DFT results

LC-ωPBE-D3(BJ)/SMD//B3LYP-D4 with no outer waters and a literature proton hydration energy gives the acid–base equilibrium [Sr(NH2OH)(H2O)7]²⁺ ⇌ H⁺ + [Sr(NH2OH)(OH)(H2O)6]⁺ in aqueous medium (ligand, in any protonation state: hydroxylamine) (remark: the same calculation in ωB97M-V/SMD missed its lab check; the method's mean absolute error on like measurements is 4.1 log units) a dissociation constant (pKa, 25 °C) of 14.6. r²SCAN+rVV10 gives the reaction Hf* + 4 F* + 2 H2(g) → Hf vacancy + HfH2F2(g) + 2 HF(g) at a top Hf atom (originally bonded to 6 F; already out on the surface, 6.3 Å from its lattice site) on fluorinated monoclinic HfO2(-111), with 18.3 F per nm² (in a rebuilt form of the surface, 1.31 nm² cell) (remark: this method missed its lab check on which materials etch; the surface has many rebuilt forms, and lower ones may exist; the surface is metastable, as it has a lower form) an energy change of the overall reaction per etched atom of 7.10 eV. HSE06 hybrid DFT predicts that Pb(Mg) in rock-salt MgO (charge +1, spin 1/2, about Oh symmetry, nucleus: O with 5 Mg at 2.02 to 2.16 Å and 1 Pb at 2.24 Å, 2.24 Å from the atom with the most spin, mean of 6 alike) has an isotropic hyperfine parameter a for ¹⁷O of -76.5 MHz, an anisotropic ¹⁷O hyperfine coupling constant b (A∥ = a + 2b) of -18.5 MHz, a quadrupolar coupling constant χ of oxygen-17 of -1.68 MHz, a η of 0.00, a net spin within the atom's Voronoi cell of 0.108 electrons and a l = 0 projected spin population in the atom's PAW sphere of 0.009 electrons. PBEsol on rescaled r²SCAN geometries gives an isolated [10-10] nanowire with a diameter of 0.97 nm, made of tungsten carbide WC (P-6m2) (36 atoms per unit cell, composition W18C18, T = 300 K, transport along the wire axis) (remark: not checked against measurements; functionals differ widely on its moments) a conductivity normalised by its bulk value at the same constant τ of 0.355.